Compound	Symmetry	System	Method	Remark	Result
(001)-oriented cubic V₄SbSe₈ surface	F4̄3m	5.1 Å thick layer	HISS	-	net spin moment 0.58 μ_B/atom
rhombohedral PbGe₂Br₆	R3̄m	neutral V_Ge, supercell of 36 atoms	r2SCAN+rVV10	doubtful: the cells may differ in a second way, such as a distortion that only some of them made, so their differences needn't come from the stated change	theoretical largest energy gap near the Fermi level 1.844 eV
monoclinic TaWO₄	Cm	-	r2SCAN+D3(BJ)	-	average interlayer distance d 4.922 Å
orthorhombic Sb₃AsS₆	Pmc2₁	2D sheet, 2L	rVV10	doubtful	ionization energy 5.73 eV
(100)-oriented tetragonal WMo surface	P4/nmm	8.9 Å thick layer	N12	doubtful: it includes the strain energy of another functional's geometry	surface energy σ 3.37 J/m^2
monoclinic KLaZr₂O₆	C2/m	-	HSE06+BSE	-	refractive index n at 589 nm with electron-hole interaction 1.915
hexagonal Sc₃Ru₂PdIn₃	P6̄2m	-	r2SCAN	-	E_form -0.55 eV atom⁻¹
Hf2Zr2SnS10	C2/m	sheet, 1 layer	r2SCAN+D3(BJ)	-	harmonic average of the effective mass of holes over crystal directions 0.382 m_0
tetragonal AuAg₈	I4/mmm	-	PET-OMAD-S (machine-learned potential)	-	E_form -0.02 eV atom⁻¹
cubic V₂MoCr	Fm3̄m	neutral Vac_V, relative to the pure elements, supercell of 32 atoms	MACE-MPA-0 (machine-learned potential)	-	formation energy 3.45 eV
tetragonal LaRuCoB₂	I4̄m2	neutral V_La, relative to the pure elements, supercell of 25 atoms	r2SCAN	-	formation energy 3.96 eV
monoclinic Au₅Sn₂Sb₂	C2/m	-	HSE06	-	DOS within ~0.2 eV of E_F 0.322 states/eV per atom
(100)-oriented tetragonal NaAg₂AsO₄ surface	I4̄2m	9.9 Å thick layer	HSE06	-	theoretical electronic band gap 2.09 eV
InAl2C	P63/mmc	-	r2SCAN+rVV10+SOC	-	DOS within ~0.4 eV of E_F 0.155 states/eV per atom
(100)-oriented orthorhombic ZrIrP surface	Pnma	13.0 Å thick layer	PBEsol	-	surface energy σ 2.69 J/m^2
(010)-oriented orthorhombic TiTaMo₃ surface	Fmm2	9.1 Å thick layer	r2SCAN	-	electron work function 4.65 eV
(001)-oriented orthorhombic Ti₅MnPt₆ surface	Immm	17.6 Å thick layer	r2SCAN+rVV10	doubtful	electron work function 4.52 eV
monoclinic LiSO₃F	C2/m	2D sheet, 2L	rVV10	-	electron affinity 2.54 eV
(001)-oriented cubic V₄AgTe₈ surface	F4̄3m	5.4 Å thick layer	PBEsol	-	net spin moment 0.22 μ_B/atom
(110)-oriented tetragonal Co₄NiAl₅ surface	P4/mmm	8.0 Å thick layer	r2SCAN	-	electron work function 4.89 eV
(101̄0)-oriented hexagonal TaIrCo surface	P6₃/mmc	7.3 Å thick layer	PBEsol	-	DOS within ~0.2 eV of E_F 0.699 states/eV per atom
hexagonal HfAuAl	P6̄m2	-	MS1	-	DOS within ~0.2 eV of E_F 0.483 states/eV per atom; average v_F 5.199 10⁵ m/s
rhombohedral MgLa₂FeSe₆	R3̄	-	PBEsol	-	ρ 6.146 g/cm3; average nearest-neighbor distance 2.540 Å; a-axis length 7.264 Å; unit-cell edge length c 14.75 Å; average distance between Se and its 2 nearest neighbours 2.524 Å
BaCu2GaS4	I-42m	(100) surface, 6.3 Å film	HSE06	-	theoretical electronic band gap 0.00 eV
trigonal HfZrTaS₆	P312	neutral V_S, relative to the pure elements, supercell of 27 atoms	SevenNet-0 (machine-learned potential)	doubtful: it includes the strain energy of another functional's geometry	formation energy 2.49 eV
(112̄0)-oriented hexagonal CsRbLa₂O₄ surface	P6̄m2	5.6 Å thick layer	SevenNet-l3i5 (machine-learned potential)	-	surface energy σ 0.57 J/m^2
(100)-oriented tetragonal BaMg₂AuAg surface	I4mm	6.7 Å thick layer	r2SCAN+SOC	-	surface energy σ 0.73 J/m^2
orthorhombic InAlPAs	P222₁	-	HSE06	-	Debye temperature derived from elastic moduli 349.1 K
tetragonal Sc₃In₂Al	P4/mmm	-	r2SCAN	-	DOS within ~0.4 eV of E_F 0.757 states/eV per atom
ringwoodite (Mg₂SiO₄)	-	-	HSE06	-	harmonic average of the effective mass of holes over crystal directions 2.664 m_0
Cu3Au2Sn	C2	-	HSE06	doubtful	energy relative to the composition-weighted average of Au₅Sn and Cu₅Sn in their R32 forms -36.47 meV per atom
(001)-oriented monoclinic W₃Mo₂Ge₂Si₈ surface	C2/m	11.4 Å thick layer	r2SCAN+D3(BJ)+SOC	-	electron work function 4.19 eV